First-principles data

| Compound | Space group | Case | Theory | Remark | Binding energy to the dislocation (positive if they attract, charge 0) [eV] |
|---|---|---|---|---|---|
| Si | Fd-3m | interstitial W at the Lomer edge dislocation, Burgers vector 1/2⟨110⟩, line along ⟨110⟩, glide plane (001), core structure: 5/7 ring, one defect per 15.4 Å of line | r²SCAN | this method missed its lab check; the crystal between the cell's cores is strongly sheared | 1.06 |